one Hf adatom on free-standing graphene containing a V3 triple vacancy | r2SCAN+rVV10 (remark: this method missed its lab check) | binding energy (at its deepest site, against the free atom, positive if bound) 9.66 eV | energy relative to the free atom (at the transition state for passing through) -9.64 eV | energy relative to bulk Hf (at its deepest site) -2.97 eV | energy relative to bulk Hf (at the transition state for passing through) -2.95 eV | energy relative to an adatom on the pristine sheet (at its deepest site) -8.02 eV | energy relative to an adatom on the pristine sheet (at the transition state for passing through) -8.00 eV
InGaZnO₄ (amorphous, 6.9 surface OH per nm²), Zn atom (bonded to 2 C, and to O of the surface) of intact adsorbed ZnMe2, adsorbed at an areal density of 0.86/nm² | r2SCAN ΔSCF on r2SCAN+rVV10 geometries (remark: its lab check passed, but had no case like this; one small patch, and a learned potential made the glass; the surface is metastable, as it has a lower form) | core-level Zn 2p3/2 binding-energy shift (relative to the substrate's own line) 0.66 eV | initial-state part of the Zn 2p3/2 shift (relative to the substrate's own line) 0.76 eV | final-state (screening) part of the Zn 2p3/2 shift (relative to the substrate's own line) -0.10 eV
MgAg₂Zn in No. 225, relaxed using the r2SCAN functional | LAK + Boltzmann transport with a constant mean free path (remark: the same calculation in r2SCAN missed its lab check) | apparent carrier density from the size of the mean Hall coefficient at 295 K 10.9 ×10²² cm⁻³ | Hall mobility at 295 K per nm of mean free path 0.654 cm²/(V s)
Pt in Fm-3m, B step (close-packed, with a triangular microfacet) on the (111) surface, unreconstructed, one layer high, from the vicinal (775) surface with terraces 15.2 Å wide | LDA on rescaled PBEsol geometries (remark: the same calculation in r2SCAN+rVV10 missed its lab check) | step formation energy per period 303 meV | step formation energy per length 110.0 meV/Å
C in Fd-3m, vacancy of C, net spin 0 μB at charge 0 and 1 μB at charge -1, in a metastable form at charge -1 | HSE06 (remark: the spin is unsure; may be a broken-symmetry spin state; such values missed their lab check) | emission width at 0 K (electron capture at charge 0) 0.21 eV | emission width at 0 K (hole capture at charge -1) 0.24 eV
Ru(0001) with a quarter monolayer of atomic oxygen adsorbed at hcp hollows in a (2×2) arrangement, surface Ru atom (bonded to 9 Ru, and to Cl of the adsorbate; 1.2 Å below the adsorbate-free surface's top heavy atom; one of 3 alike) beside intact adsorbed TiCl4, adsorbed at an areal density of 0.99/nm² | r2SCAN ΔSCF on r2SCAN+rVV10 geometries (remark: its lab check passed, but had no case like this; partly dissociated, with a bond stretched by over 18%; at best metastable, as a reacted form is lower; a bond of the surface opens) | core-level Ru 3d5/2 binding energy (from the Fermi level, calibrated to one measured line) 279.73 eV | core-level Ru 3d5/2 binding-energy shift (relative to the substrate's own line) -0.27 eV | initial-state part of the Ru 3d5/2 shift (relative to the substrate's own line) -0.23 eV | final-state (screening) part of the Ru 3d5/2 shift (relative to the substrate's own line) -0.04 eV
a-In–Ga–Zn–O with cation ratio In:Ga:Zn = 1:2:1, O atom (neighbours Zn at 2.03 Å (which has 4 O), In at 2.14 Å (5 O), In at 2.15 Å (6 O), In at 2.26 Å (4 O); 3.28 Å from the defect) at an O vacancy holding one H (charge 0; as H on metal; the missing O was bonded to 2 In, 1 Ga and 1 Zn; nearest metals In at 1.7 Å, Zn at 1.9 Å, Ga at 2.5 Å, In at 2.7 Å and Zn at 3.9 Å) | r²SCAN (remark: not checked against measurements; a learned potential made the glass; this form is never the stable one in HSE06) | isotropic ¹⁷O hyperfine coupling -55.9 MHz | principal ¹⁷O hyperfine value (smallest in size) -45.8 MHz | principal ¹⁷O hyperfine value (middle in size) -46.0 MHz | principal ¹⁷O hyperfine value (largest in size) -76.0 MHz
H transfer to the surface, AlH₂(N(CH₃)₂)* → AlH(N(CH₃)₂)* + H*, on Al/Ir-terminated IrAl(110) | RPBE//rev-vdW-DF2 | energy of the transition state relative to the gas-phase reactant -2.92 eV
benzotriazole adsorbed on 4H-SiC(0001), with one OH on each top Si atom, 1.02 intact molecules per nm² | r2SCAN+rVV10 (remark: an idealized termination) | shortest hydrogen bond (O-H···N, from the surface's H to the acceptor) 1.90 Å | largest change in N-H bond length on adsorption 0.014 Å | largest change in N-N bond length on adsorption -0.010 Å
AlN, Ge(Al)–Vac(Al) center, lowest-energy structure taken separately for each charge | r²SCAN (remark: not checked against measurements) | relaxation volume (charge 0) 3.6 Å³ | slope of the formation energy with tensile biaxial strain in the (001) plane (charge 0) -82 meV/% | slope of the formation energy with tensile strain under uniaxial stress along [100] (charge 0, minimum over orientations) -40 meV/% | slope of the formation energy with tensile strain under uniaxial stress along [100] (charge 0, maximum over orientations) -9 meV/%
ZrSi2-type LuGe₂, (110) single crystal, in-plane transport perpendicular to [001], fully diffuse surface scattering (p = 0) | r2SCAN + a Boltzmann size-effect model (remark: not checked against measurements; its bulk resistivity comes from a calculation that missed its lab check) | square-wire resistivity at 295 K (5 nm wide) 95.5 μΩ cm | square-wire resistivity at 295 K (10 nm wide) 69.2 μΩ cm | square-wire resistivity at 295 K (20 nm wide) 56.3 μΩ cm
HCl adsorbed on α-quartz SiO2(10-10) with 7.6 vicinal silanols per nm², 0.76 intact molecules per nm² | r2SCAN+rVV10 (remark: this method missed its lab check) | adsorption energy (negative if bound) -0.40 eV
substitutional Mn at a lattice site 0.7 Å below the stepped Mo(321) surface | rev-vdW-DF2 (remark: this method missed its lab check on pure metals) | substitution energy (Mn taken from a free Mn atom, Mo returned to solid Mo) -3.80 eV
wurtzite Ga₀.₇₅Sc₀.₂₅N containing 8.33 at.% aluminum relative to total cations, unstressed, disorder represented by a single Ga₃₂Sc₁₂Al₄N₄₈ quasirandom cell | r2SCAN+rVV10 | volume per cation site 23.83 Å³ | c/a ratio 1.585 | mean internal parameter u 0.3844
gas-phase reaction ZnMe(NEt2) → ZnMe + NEt2 | a collision-limit estimate on PBE0-D3(BJ) (remark: not checked against measurements) | log10 of an upper bound on the high-pressure rate constant in s⁻¹ (200 °C) -12.5 | log10 of an upper bound on the high-pressure rate constant in s⁻¹ (300 °C) -7.1 | log10 of an upper bound on the high-pressure rate constant in s⁻¹ (400 °C) -3.3
gaseous Si2Br6, name: hexabromodisilane | r2SCAN-D4//ωB97X-D3(BJ) (remark: not checked against measurements) | vertical electron affinity 0.34 eV | adiabatic electron affinity 1.70 eV | anion vertical detachment energy 2.89 eV
gas-phase ligand exchange Ir(MeCp)(chd) + Al(CH3)3 → Ir(CH3)(chd) + Al(MeCp)(CH3)2, chd: 1,3-cyclohexadiene | transition-state theory with Eckart tunneling on PBE0-D3(BJ)//ωB97X-D3(BJ) (remark: not checked against measurements; in ωB97M-V at 300 °C it's limited by the products' separation, so only an upper bound) | log10 of the rate constant in cm³ molecule⁻¹ s⁻¹ (100 °C, high-pressure limit) -33.2 | log10 of the rate constant in cm³ molecule⁻¹ s⁻¹ (200 °C, high-pressure limit) -28.0 | log10 of the rate constant in cm³ molecule⁻¹ s⁻¹ (300 °C, high-pressure limit) -24.6 | log10 of the rate constant in cm³ molecule⁻¹ s⁻¹ (400 °C, high-pressure limit) -22.7
HfZrO₄ in No. 7, W(Hf)–Oᵢ center, polar orthorhombic phase, Hf and Zr in alternate (001) planes, charge 0, on the O site with 2 Hf at 2.04 to 2.13 Å and 1 Zr at 2.17 Å, atom: O with 1 W at 1.84 Å, 1 O at 2.29 Å and 2 Zr at 2.39 to 2.40 Å, part of the defect | r²SCAN | Bader charge of O (ground state) -1.11 e
otherwise clean Si(001)-2×1, with its top layer of Ge, reaction AsH* → As* + H* (decomposition of an adsorbed fragment; the group's H moves to a surface Ge atom that is two bonds from its site) bridging the two atoms of one dimer (Ge and Ge), simulation box cross-sectional area: 2.36 nm2 | transition-state theory on rev-vdW-DF2//r2SCAN+rVV10 (remark: r2SCAN+rVV10 missed its lab check on barriers) | log10 of the rate constant of crossing the barrier in s⁻¹ (400 °C) 5.2 | log10 of the rate constant of crossing the barrier in s⁻¹ (600 °C) 6.9 | log10 of the rate constant of crossing the barrier in s⁻¹ (800 °C) 8.1 | log10 of the rate constant of crossing the barrier in s⁻¹ (1000 °C) 8.8
Cu₂Al₃ in No. 164, Cu on Al's site paired with one Al vacancy | r²SCAN (remark: not checked against measurements; its lowest form is Cu vacancy plus 2 × Cu on Al's site; a lower path may exist) | migration volume (along c) 7.9 Å³ | Vineyard attempt frequency (along c) 0.76 THz | magnitude of the saddle's imaginary frequency (along c) 2.6 THz
Cu in No. 225, cleavage through a sheet of Si on Cu sites in the (111) plane, Si coverage 4.52 atoms nm⁻² or 1 per 4 primitive 1×1 cells, no net cell charge, cleavage through a 2.06 Å interlayer gap | r2SCAN+rVV10 on r2SCAN geometries (remark: not checked against measurements) | relaxed work of separation (both faces together) 3.37 J/m²
cubic BP, Ti(B) defect, q = +1, Ti relaxed off-site, no electron–phonon scattering, defect density 1e20 cm⁻³ | HSE06 (partly with r2SCAN force constants) + T-matrix and Boltzmann transport (remark: the same calculation in r2SCAN missed its lab check on dopants that give free carriers; from a small supercell, whose images affect the defect strongly) | mean phonon-defect scattering rate from the mass change alone (1.5 THz) 0.051 ns⁻¹ | mean phonon-defect scattering rate from the mass change alone (2 THz) 0.17 ns⁻¹ | mean phonon-defect scattering rate from the mass change alone (3 THz) 1.1 ns⁻¹ | mean phonon-defect scattering rate from the mass change alone (4 THz) 4.9 ns⁻¹ | mean phonon-defect scattering rate from the mass change alone (6 THz) 89 ns⁻¹ | mean phonon-defect scattering rate from the mass change alone (8 THz) 77 ns⁻¹
adsorbed layer of Al atoms on Rh(211), slab area 1.07 × 10⁻¹⁴ cm² per cell | RPBE//rev-vdW-DF2 (remark: not checked against measurements) | mean formation energy per adsorbate (0.9 per nm², against Al(s)) -1.81 eV | mean formation energy per adsorbate (3.7 per nm², against Al(s)) -1.81 eV | mean formation energy per adsorbate (5.6 per nm², against Al(s)) -1.78 eV | mean formation energy per adsorbate (7.5 per nm², against Al(s)) -1.62 eV | mean formation energy per adsorbate (11.2 per nm², against Al(s)) -1.46 eV | mean formation energy per adsorbate (15.0 per nm², against Al(s)) -1.09 eV
SH⁻ + PCl₂ fragmentation channel in DEA to gaseous PCl₂(SH) | CCSD(T)//ωB97X-D3(BJ) (remark: not checked against measurements) | thermochemical threshold energy at 0 K 0.36 eV